DFT results

HSE03 gives CsK3Pb2O6 (space group Pm, monoclinic) (remark: doubtful: it includes the strain energy of another functional's geometry) a ΔE_mix vs. Cmcm Cs2PbO3 and Cmcm K2PbO3 of -3.351 meV atom⁻¹.